{"formula": "La2FeRhGe4", "sg": "Amm2", "case": "+1.5% biaxial strain in the (010) plane", "xc": "r²SCAN", "remark": "doubtful: the average over energy may be far from the value at the Fermi level itself, and can even change the other way", "density of states within about 0.2 eV of the Fermi level [states/eV per atom]": 0.419}
{"formula": "NiSiP2", "sg": "P-4m2", "case": "-1% biaxial strain in the (001) plane", "xc": "r²SCAN", "density of states within about 0.2 eV of the Fermi level [states/eV per atom]": 0.358, "mean Fermi velocity [10⁵ m/s]": 5.246, "energy relative to the unstrained cell [meV/atom]": 1.455, "mean in-plane stress, positive in tension [GPa]": -1.499}
{"formula": "VAu3", "sg": "Pm-3m", "case": "on the lattice of VRh3", "xc": "PBEsol+SOC", "density of states within about 0.2 eV of the Fermi level [states/eV per atom]": 0.860, "largest spin moment on one atom [μB]": 2.360, "largest orbital moment on one atom, in size [μB]": 0.060}
{"formula": "BaCaRu2O6", "sg": "P3m1", "xc": "MS-B86bl", "density of states within about 0.2 eV of the Fermi level [states/eV per atom]": 0.676}
{"formula": "V3Ru2", "sg": "P4/mmm", "xc": "GGA-PBEsol", "density of states within about 0.2 eV of the Fermi level [states/eV per atom]": 1.116}
{"formula": "Sn2PSe2", "sg": "R-3m", "xc": "vdW-DF-cx", "density of states within about 0.2 eV of the Fermi level [states/eV per atom]": 0.231}
{"formula": "Nb8Au", "sg": "I4/mmm", "case": "-1% biaxial strain in the (001) plane", "xc": "HSE12s", "density of states within about 0.2 eV of the Fermi level [states/eV per atom]": 0.746, "energy relative to the unstrained cell [meV/atom]": 2.960, "mean in-plane stress, positive in tension [GPa]": -2.697}
{"formula": "Ti3ZrO", "sg": "Pm-3m", "xc": "r²SCAN", "density of states within about 0.2 eV of the Fermi level [states/eV per atom]": 0.701, "shear modulus (Hill average) [GPa]": 72.38, "Young's modulus (Hill average) [GPa]": 186.2, "elastic constant C11 [GPa]": 208.8, "elastic constant C12 [GPa]": 113.4, "elastic constant C44 [GPa]": 95.75}
{"formula": "BiGaTe3", "sg": "R3m", "xc": "MS-PBEl", "density of states within about 0.2 eV of the Fermi level [states/eV per atom]": 0.585}
{"formula": "Ba2HfNbO6", "sg": "Fm-3m", "case": "+2% biaxial strain in the (111) plane", "xc": "TASK", "density of states within about 0.2 eV of the Fermi level [states/eV per atom]": 0.263}
{"formula": "FeCoPt5", "sg": "R3m", "case": "+1.5% uniaxial strain along [0001], other dimensions held", "xc": "optPBE-vdW", "density of states within about 0.2 eV of the Fermi level [states/eV per atom]": 1.008, "spin polarisation near the Fermi level [%]": -22.87, "largest spin moment on one atom [μB]": 2.914}
{"formula": "Ti2Cu3", "sg": "Cmcm", "case": "+4.5% shear strain between [001] and [100]", "xc": "GGA-PBEsol", "density of states within about 0.2 eV of the Fermi level [states/eV per atom]": 0.732, "spin polarisation near the Fermi level [%]": -8.91, "largest spin moment on one atom [μB]": 0.293, "energy relative to the unstrained cell [meV/atom]": 6.132, "shear stress [GPa]": 3.222}